Simulation summary

| compound | space group | method | volume [Å³ per atom] |
|---|---|---|---|
| LuCr₄Cu₃O₁₂ | Im3̄, no. 204 | SevenNet-0 (machine-learned potential) | 10.0 |